Calculated properties

At the DFT-r2SCAN level, amorphous Si₂N₂O with one added Ca atom (charge +2, mean over cells' lowest sites) (remark: a learned potential made the glass; the guest binds to a flaw of the glass in some cells) shows a QTAIM charge of Ca of 1.65 e and a spin moment of the whole cell (N↑ − N↓) of 0.0 Bohr magnetons.

According to HSE06 + one-dimensional multiphonon theory, Si on Hf's site next to Si on Hf's site in monoclinic HfO2 in P21/c (net spin 0 μB at charge 0 and 1 μB at charge -1) (remark: one charge is never the lowest (negative U); one vibration describes it poorly; from an extrapolated curve; such values missed their lab check badly, and real capture can be far faster) has a direct NMP electron capture cross section, 300 K, charge state 0 of 1.7e-23 cm², a direct NMP electron capture cross section, 450 K, charge state 0 of 6.1e-21 cm², an electron capture coefficient Cn at 300 K by direct multiphonon capture, initial charge state 0 of 1.6e-16 cm³/s and an activation energy of the electron capture cross-section near 300 K, charge state 0 of 0.44 eV.

According to DFT-PBEsol, the band of the antisymmetric N-C stretch of CH3 bonded to N (mixed with the rock of CH3 bonded to N; the lower in wavenumber of 2 such; one mode per cell) at the reacting site before the step O-Hf(C5H5)(NMe2)2* → O-HfH(C5H5)(NMe2)* + MeN=CH2 (earlier: HfCp(NMe2)3 binds at O-H and loses NMe2 as HNMe2) on α-cristobalite SiO₂(101) with a single-silanol density of 4.9 nm⁻² (1.6 nm² cell) has an average length of the stretching bonds of 1.463 Å.

At the RPBE on rescaled rev-vdW-DF2 geometries level, Br in place of one Si atom 3.4 Å below the Si/Ti-terminated TiSi(210) surface (axes b < c < a) (remark: the same calculation in rev-vdW-DF2 missed its lab check on pure metals) shows an energy to replace one silicon atom with bromine, referred to gaseous HBr less half a molecule of H₂ and to solid silicon of 3.48 eV and a segregation energy relative to the equivalent site 5.0 Å below the surface (negative if this site is favored) of -0.14 eV.

At the DFT-r2SCAN level, an In atom (bonded to 5 O; 3.95 Å from the defect) at interstitial H (charge +1; as a hydroxyl; nearest metals Ga at 2.3 Å, Ga at 2.5 Å, In at 2.5 Å, Ga at 2.6 Å and Ga at 3.0 Å) in In-Ga-O in the amorphous phase (In:Ga at. ratio 1:5) (remark: such values missed their lab check, which had only other elements; a learned potential made the glass) shows a quadrupole coupling constant C_Q of ¹¹⁵In of 294 MHz and an asymmetry parameter of the nuclear quadrupole interaction of 0.23.

According to DFT-r2SCAN, a Si vacancy defect near the (001) Si/HfO₂ interface (1.6 Å into the Si from interface 2, the lower (001) face of Si against HfO2, at a site bonded to 4 Si) (remark: one site in one model; a nearby site is lower; a lower state of another sort isn't counted; includes a wider rearrangement of the stack; not converged with the cell's size; a charge may be bound only by the small cell; the same calculation in HSE06 missed its lab check) has a U_eff = E(q+1) + E(q−1) − 2E(q) at q = -1 of 0.59 eV.

According to ωB97X-D3(BJ), gaseous Si(GeH3)(NMe2)3 (name: tris(dimethylamino)(germyl)silane) has a Hirshfeld charge of the silicon atom of 0.36 e, a Hirshfeld charge on the germyl ligand of -0.09 e and a sum of Hirshfeld atomic charges within each NMe2 ligand of -0.09 e.

At the HSE06 on r²SCAN geometries level, an O atom (bonded to 3 Ga at 1.85 to 1.92 Å) (the higher in coupling of 2 such) in Ga₂O₃ in the amorphous phase (defect-free, quenched sample 6) (remark: such values missed their lab check; a learned potential made the glass) shows a ¹⁷O C_Q of 6.55 MHz.

At the r²SCAN+rVV10 on rescaled r²SCAN geometries level, Cl trapped at a vacancy of Ti in Ti2AlN in P63/mmc (Cl next to 3 Ti, one Al atom moved from its own site to a site of Ti) (remark: not checked against measurements) shows a binding energy Eb between the vacancy and the Cl interstitial (zero-point vibrations omitted, positive if binding is favourable) of 2.65 eV and a Cl–vacancy binding energy (relative to interstitial Cl, positive for attraction, with r2SCAN ZPE correction) of 2.66 eV.

According to RPBE on r²SCAN geometries, a recoiling Ga atom in InGaAs2 (CuAu-ordered zinc blende structure, bonded to 4 As, 144-atom cell at 0 K, kicked about 3° off [001], 55° from pointing at a bonded neighbour, on a line that passes 1.9 Å from the As atom 4.6 Å ahead, one trajectory after a recoil of 14.3 eV) (remark: not checked against measurements) has a trajectory's peak potential energy above that of the defect-free crystal of 10.11 eV.

At the RPBE level, a single Ti adatom at a close-packed step of fcc Co(100) shows a closest Co contact distance at the base of the step of 2.42 Å, a q_Bader at the step foot of 1.03 e and an absolute value of the Hirshfeld magnetic moment at the step's foot of 1.15 Bohr magnetons.

According to ωB97M-V/SMD//B3LYP-D4, Si–P bond cleavage of the SiH₂(OH)–PH₂ cluster (P-doped Si model) by NH₂O⁻ in water (3 further explicit waters, etchant at 1 mol/L, associative path) (remark: this method missed its lab check; the change with temperature is unreliable) has an activation free energy at 80 °C (largest rise from the reactants or any earlier minimum) of 34.8 kJ mol⁻¹ and a log10(k_Eyring/s⁻¹) per bond at 80 °C with 1 mol/L etchant of 7.7.

At the rev-vdW-DF2 level, the reaction Ru(acac)2(CO)2* → Ru(CH3C(O)CHC(CH2)O)(acac)(CO)2* + H* on Ru(10-15) (acac: acetylacetonate) (remark: the barrier may be far too high, as the path may not begin at the reactant's lowest pose) shows a ZPE difference between transition state and initial state of -0.19 eV.

According to TASK on r²SCAN geometries, BP (F-43m) with Sn on 6.25% of the B sites (2.7×10²¹ cm⁻³) (periodic array of neutral dopants, at the undoped r2SCAN lattice, no spin-orbit coupling) (remark: not checked against measurements) has a doped-to-undoped band velocity ratio at the Fermi surface, corrected for supercell band folding of 1, a spectral weight retained by the unfolded band at EF of 81 %, a Sn contribution to the band at the Fermi level of 9.1 % and a projection of the pristine host band onto the atom the dopant replaces, at the Fermi surface of 2.3 %.

At the transition-state theory on HSE06-D3(BJ)//r²SCAN+rVV10 level, the reaction N2H4(g) → NH2* + NH2* (dissociative adsorption; NH2 goes to the Ga atom and NH2 to the N atom) at two top atoms that face each other across a trough (bare Ga and bare N) on clean GaN(101̄0) surface (1.32 nm² cell) (remark: r2SCAN+rVV10 missed its lab check on barriers) shows a log10 of the rate in s⁻¹ per unoccupied site for gas-phase reactant at 1 Torr crossing the barrier at 700 °C of -1.4, a log10 of the rate in s⁻¹ per unoccupied site for gas-phase reactant at 1 Torr crossing the barrier at 900 °C of -0.7, a log10 of the rate in s⁻¹ per unoccupied site for gas-phase reactant at 1 Torr crossing the barrier at 1100 °C of -0.2, a log10 of the surface reaction rate constant in s⁻¹, starting from the adsorbed state, at 700 °C of 0.4, a log10 of the surface reaction rate constant in s⁻¹, starting from the adsorbed state, at 900 °C of 2.9 and a log10 of the surface reaction rate constant in s⁻¹, starting from the adsorbed state, at 1100 °C of 4.6.

At the PBEsol on HSE06 geometries level, the (C_{N}–C_{N}) defect complex in c-BN (charge +1, spin 1/2, about C2v symmetry, nucleus: B with 2 N at 1.51 Å and 2 C at 1.59 Å, 1.59 Å from the atom with the most spin) shows a ¹¹B Fermi contact term A_iso of -1.23 MHz, a dipolar hyperfine coupling T of ¹¹B (A∥ = a_iso + 2T) of -0.37 MHz, a ¹¹B quadrupolar coupling constant CQ of 0.66 MHz and a spin-up minus spin-down electron count in the atom's Voronoi cell of 0.007 electrons.

According to ωB97X-D3(BJ), the gas-phase protolysis RuCl4 + (CH3)3CNH2 → Ru((CH3)3CNH)Cl3 + HCl has a H–N bond length (reacting bond, second reactant) of 1.02 Å and a Mayer bond order (MBO) of the reactive H–N bond in the second reactant of 0.99.

According to r²SCAN+rVV10, nitrogen-doped polar orthorhombic Hf₀.₅Zr₀.₅O₂ (space group Pca2_1), N on 3.12% of anion sites, compensating V_O on 1.56% of O sites ((111) film at +2% biaxial strain, one quasi-random Hf16Zr16O61N2 cell, uniform polarization reversal with the polar and spacer layers swapping roles) has a mean distance moved by the anions relative to the cations of 0.498 Å and an effective charge of an anion over its travel of -1.97 e.

According to LAK on r²SCAN geometries, an O atom (bonded to 1 In and 2 Ga; 3.05 Å from the defect) at an O vacancy (charge 0; the missing O was bonded to 1 In and 2 Ga; nearest metals Ga at 1.4 Å, In at 1.9 Å, Ga at 2.2 Å, In at 3.6 Å and Ga at 3.7 Å) in In-Ga-O in the amorphous phase (In:Ga at. ratio 1:1) (remark: such values missed their lab check; a learned potential made the glass) has a ¹⁷O C_Q of 4.89 MHz.

According to harmonic transition-state theory on rev-vdW-DF2, CH₃CHCH(ads) → CH₃CCH(ads) + H(ads) on Al/Cu-terminated θ-CuAl₂(101) (remark: this method missed its lab check on barriers) has a base-10 logarithm of the forward reaction rate constant in s⁻¹ at 200 °C of 1.6, a base-10 logarithm of the forward reaction rate constant in s⁻¹ at 300 °C of 3.5, a base-10 logarithm of the forward reaction rate constant in s⁻¹ at 400 °C of 4.9 and a log10 of the reverse rate coefficient in s⁻¹ per surface site at 300 °C, for unit coverages of the reacting species of 4.5.

At the DFT-r2SCAN level, a Ga atom (bonded to 4 O; 2.95 Å from the defect) at an O vacancy holding one H (charge -1; as H on metal; the missing O was bonded to 2 Ga and 1 Zn; nearest metals Ga at 1.4 Å, Zn at 1.8 Å, Ga at 2.2 Å, Ga at 3.1 Å and Ga at 3.2 Å) in Ga-Zn-O in the amorphous phase (Ga:Zn at. ratio 2:1) (remark: such values missed their lab check; a learned potential made the glass; metals trap two of the electrons) shows a C_Q(⁷¹Ga) of 20.5 MHz and an asymmetry parameter of the nuclear quadrupole interaction of 0.63.

According to DFT-r2SCAN, RuAl (CsCl structure) Σ3 (111)[11̄0] STGB containing Ag substituted for Al (1.62 solute atoms per nm²) has a minimum Ag-Ru internuclear distance of 2.73 Å, a minimum Ag-Al internuclear distance of 3.12 Å, a net atomic charge of the Ag solute from Bader analysis of -0.11 e and a normal expansion relative to the clean grain boundary of 0.04 Å.

According to ωB97M-V/SMD//B3LYP-D4, the hydrolysis of the Ge–O bond of Ge(OH)₃-OH in aqueous solution (3 further explicit waters, in pure water, associative path) (remark: this method missed its lab check) has an activation free energy at 25 °C (largest rise from the reactants or any earlier minimum) of 61.6 kJ mol⁻¹ and a log10 of the pseudo-first-order Eyring rate constant per bond in s⁻¹ at 25 °C in pure water of 2.0.

According to harmonic transition-state theory on optB88-vdW//rev-vdW-DF2, loss of the acetylacetonate ligand from Ir(acac)(CO)₂* to give Ir(CO)₂* + acac* on Ir(111) bearing 11.2 preadsorbed Al per nm² (1.61 nm² cell, acac: acetylacetonate) (remark: the same calculation in rev-vdW-DF2 missed its lab check on clean surfaces' barriers; the surface itself rearranges; the layer rearranges into a higher form than its reference, and a lower one may exist; the search may have missed a lower arrangement of the layer; no saddle was found on the path; may be too fast, as any rise to the separated fragments isn't counted) has a log10 of the reaction probability per incident gas molecule at 300 °C of 0.0.

According to HSE06 on r²SCAN geometries, an In atom (neighbours O at 2.06, 2.13, 2.15 and 2.23 Å; H at 1.93 Å; nearest metal Zn at 3.03 Å; 1.93 Å from the defect) at an O vacancy holding one H (charge 0; as H on metal; the missing O was bonded to 2 In and 2 Zn; nearest metals In at 2.0 Å, Zn at 2.1 Å, In at 2.2 Å, Zn at 2.2 Å and Zn at 3.5 Å) in amorphous In-Ga-Zn oxide (In:Ga:Zn = 1:1:2) (remark: a learned potential made the glass; this form is never the stable one in HSE06) has a spin-up minus spin-down s-electron count in the atomic PAW sphere of 0.008 electrons, a l = 1 projected spin population in the atom's PAW augmentation sphere of 0.009 electrons and an on-site d spin population (PAW sphere) of 0.004 electrons.

According to optB86b-vdW on r²SCAN geometries, Sn diffusion via vacancies in Al1 Ir1 in Pm3̄m (on Al's site, paired with a vacancy of Al) (remark: the same calculation in r2SCAN missed its lab check; an upper bound) has an activation energy of diffusion at a fixed vacancy concentration of 1.57 eV.

At the TASK on r²SCAN geometries level, Sn-doped cubic SrTiO₃ (Pm-3m) with 12.5% of the Ti sites substituted (2.1×10²¹ cm⁻³) (periodic array of neutral dopants, at the undoped r2SCAN lattice, no spin-orbit coupling) (remark: not checked against measurements; forms that distort the whole host were lower) shows a number of mobile carriers per dopant in the bands of the host of 0.00.

According to dielectric-dependent r²SCAN hybrid on r²SCAN geometries, palladium replacing silicon at the Shockley partial of 90° character in Si in Fd3̄m (Burgers vector 1/6⟨112⟩, line along ⟨110⟩, glide plane (111), core structure: glide set, with the double-period reconstruction, one defect per 15.4 Å of line) (remark: the same calculation in r2SCAN missed its lab check) has an Eb to the dislocation (q = 0, Eb > 0 attractive) of 1.27 eV.

At the transition-state theory on r²SCAN+rVV10 level, the reaction Ti-O + CH3OH → Ti-OCH3 + H-O of one molecule with one Ti-O bond in TiO₂ glass (at one 1.97 Å bond picked as typical, with the attacked Ti bonded to 6 O, and the leaving O to 3 Ti at angles of 102° and 145° to the bond) (remark: not checked against measurements; a learned potential made the glass; other bonds change too; the search is unsure in glasses with a metal; includes the molecule's move from another atom, where it may react more easily; the attacked bond doesn't fully break; no tunnelling or back reaction) shows a log₁₀ of the elementary-step rate constant in s⁻¹ once the molecule has reached the bond, at 400 °C of 0.2 and a log₁₀ of the elementary-step rate constant in s⁻¹ once the molecule has reached the bond, at 900 °C of 5.8.

At the DFT-HSE06 level, the (Si_{Zr}–Cl_{O}) defect complex in monoclinic ZrO₂ (charge 0, spin 1/2, on the O site with 3 Zr at a mean 2.09 Å, about C1 symmetry, nucleus: Zr with 7 O at 2.07 to 2.27 Å, 3.18 Å from the atom with the most spin) (remark: not checked against measurements; this charge is never the stable one) shows a ⁹¹Zr quadrupole coupling constant CQ of -14.0 MHz and a nuclear quadrupole coupling asymmetry η of 0.57.

According to RPBE + harmonic transition-state theory on rescaled rev-vdW-DF2 geometries and vibrations, P diffusion into the Rh(100) surface (1.7 P atoms/nm², from its most stable site on the surface to that 2.15 to 4.3 Å deep) (remark: not checked against measurements; the saddle leads to a state with a displaced host atom) has a log10 k (k in s⁻¹) at 200 °C of -20.4, a log10 k (k in s⁻¹) at 300 °C of -14.7 and a log10 k (k in s⁻¹) at 400 °C of -10.6.

At the DFT-r2SCAN level, Al1 Co1 in Pm3̄m (in tension along [100], other stresses relaxed) (remark: run without spin, though a magnetic state lies lower at the highest stress) shows a transverse strain along [010] at 1% tensile strain of -0.3 %, a transverse strain along [010] at 2.5% tensile strain of -0.7 %, a transverse strain along [010] at 5% tensile strain of -1.4 %, a transverse strain along [010] at 7.5% tensile strain of -2.2 %, a transverse strain along [010] at 10% tensile strain of -2.9 % and a transverse strain along [010] at 12.5% tensile strain of -3.5 %.